Simulation summary

| Formula | Space group | System | Method | Result |
|---|---|---|---|---|
| rock-salt indium(III) nitride | #225 | - | PBE | N(E) within ~0.2 eV of EF 0.009 states/eV per atom |
| Ni4MgGe | #187 | - | PBE | N(E) within ~0.2 eV of EF 0.625 states/eV per atom |
| Hf2Ga6C | #225 | - | r²SCAN+SOC | N(E) within ~0.2 eV of EF 0.578 states/eV per atom |
| NbW | #221 | - | PBE | N(E) within ~0.2 eV of EF 0.627 states/eV per atom; average vF 7.736 10⁵ m/s |
| ordered Sn0.875Si0.125 | #8 | - | PBEsol | N(E) within ~0.2 eV of EF 0.077 states/eV per atom |
| AgCu2Sn | #6 | +1.6% uniaxial strain along [010], other dimensions held | LDA | N(E) within ~0.2 eV of EF 0.240 states/eV per atom; strain energy 2.010 meV/atom; uniaxial stress (tension positive) 2.810 GPa |
| V2Re3CoGa2 | #160 | - | PBEsol | N(E) within ~0.2 eV of EF 0.632 states/eV per atom |
| Mg2TlZn | #216 | - | PBE | N(E) within ~0.2 eV of EF 0.467 states/eV per atom; average vF 11.98 10⁵ m/s |